1. TiHf2O6 [C222]: DFT (PBEsol) bulk elastic modulus 75 GPa
2. Sc3InO6 [R3]: MACE-MPA-0 (machine-learned potential) bulk elastic modulus 164 GPa